Compound  System  Method  Remark  Reaction threshold energy from thermochemistry at 0 K [eV]
gas-phase DEA pathway of TaO(NH$_{2}$) with TaO⁻ as the ionic fragment and NH$_{2}$ as the neutral fragment  -  PBE0-D3(BJ)//ωB97X-D3(BJ)  not checked against measurements  3.17
the gas-phase dissociative ionization e⁻ + Rh(Me-amd)(CO) → Rh(CO)⁺ + Me-amd + 2 e⁻  Me-amd: N,N'-dimethylacetamidinato  PBE0-D3(BJ)//ωB97X-D3(BJ)  not checked against measurements  10.89
the gas-phase dissociative electron attachment e⁻ + As(vinyl) → As⁻ + C2H3  -  CCSD(T)//ωB97X-D3(BJ)  not checked against measurements  2.02
gas-phase dissociative ionization e⁻ + SnF4(SMe2) → SnF3(SMe2) + F⁺ + 2 e⁻  -  B2GP-PLYP-D3(BJ)//ωB97X-D3(BJ)  not checked against measurements  22.02
the gas-phase dissociative ionization e⁻ + GaH2(SiMe3) → GaH2⁺ + SiMe3 + 2 e⁻  -  r2SCAN-D4//ωB97X-D3(BJ)  not checked against measurements  9.93
dissociative ionization of gaseous SiCl$_{2}$I into SiCl$_{2}$ + I⁺ + 2 e⁻ by electron impact  -  ωB97M-V//ωB97X-D3(BJ)  not checked against measurements  11.50
H⁻ + RuHF⁺ ion-pair channel of gas-phase RuH$_{2}$F under electron impact  -  r2SCAN-D4//ωB97X-D3(BJ)  not checked against measurements; a species has a lower, rearranged form  10.61
H⁻ + B(OH)⁺ ion-pair channel of gas-phase BH(OH) under electron impact  -  PBE0-D3(BJ)//ωB97X-D3(BJ)  not checked against measurements  11.41
the gas-phase dissociative ionization e⁻ + NiF(OH) → Ni(OH)⁺ + F + 2 e⁻  -  CCSD(T)//ωB97X-D3(BJ)  not checked against measurements  13.61
gas-phase dissociative electron attachment e⁻ + AlCl3(py) → AlCl2(py)⁻ (as loosely held pieces) + Cl  py: pyridine  PBE0-D3(BJ)//ωB97X-D3(BJ)  not checked against measurements; a ground state's spin is unsure  3.96
the gas-phase dissociative ionization e⁻ + SiMeF3 → SiMeF2 + F⁺ + 2 e⁻  -  PBE0-D3(BJ)//ωB97X-D3(BJ)  not checked against measurements  24.21
electron-attachment-induced fragmentation of vapor-phase TaFCl$_{3}$ into TaCl$_{3}$⁻ and neutral F  -  B2GP-PLYP-D3(BJ)//ωB97X-D3(BJ)  not checked against measurements; a ground state's spin is unsure  4.62
gas-phase ion-pair formation e⁻ + SiH3(OPh) → SiH2(OPh)⁺ + H⁻ + e⁻  -  B2GP-PLYP-D3(BJ)//ωB97X-D3(BJ)  not checked against measurements  10.30
gas-phase DEA pathway of CF$_{3}$CHO with CF$_{3}$⁻ as the ionic fragment and HCO as the neutral fragment  parent molecule: trifluoroacetaldehyde  PBE0-D3(BJ)//ωB97X-D3(BJ)  not checked against measurements  1.88
dissociative electron attachment to gas-phase InH(OH)$_{2}$ yielding H⁻ and In(OH)$_{2}$  -  B2GP-PLYP-D3(BJ)//ωB97X-D3(BJ)  not checked against measurements  2.29
gas-phase dissociative ionization e⁻ + MoOCl(OtBu) → MoCl(OtBu)⁺ + O + 2 e⁻  -  r2SCAN-D4//ωB97X-D3(BJ)  not checked against measurements  13.85
H⁻ + SbCl⁺ ion-pair channel of gas-phase SbHCl under electron impact  -  PBE0-D3(BJ)//ωB97X-D3(BJ)  not checked against measurements  10.29
H⁻ + AlH(NCO)⁺ ion-pair channel of gas-phase AlH$_{2}$(NCO) under electron impact  -  r2SCAN-D4//ωB97X-D3(BJ)  not checked against measurements  10.18
O-atom loss on electron ionization of gaseous TeO(OH) (products: Te(OH)⁺ + O + 2 e⁻)  -  ωB97M-V//ωB97X-D3(BJ)  not checked against measurements  12.31
dissociative electron attachment to gas-phase PF$_{2}$Br yielding Br⁻ and PF$_{2}$  -  ωB97M-V//ωB97X-D3(BJ)  not checked against measurements  -0.28
electron-attachment-induced fragmentation of vapor-phase HfOI into HfI⁻ and neutral O  -  B2GP-PLYP-D3(BJ)//ωB97X-D3(BJ)  not checked against measurements  7.02
dissociative electron attachment to gas-phase HfHF$_{3}$ yielding H⁻ and HfF$_{3}$  -  PBE0-D3(BJ)//ωB97X-D3(BJ)  not checked against measurements  2.68
the gas-phase dissociative ionization e⁻ + SeMe(CF3) → Se(CF3)⁺ + CH3 + 2 e⁻  -  CCSD(T)//ωB97X-D3(BJ)  not checked against measurements  12.76
gas-phase dissociative ionization e⁻ + AlCl2(OEt) → AlCl2⁺ + OEt + 2 e⁻  -  r2SCAN-D4//ωB97X-D3(BJ)  not checked against measurements; a structure keeps a stray imaginary mode  12.48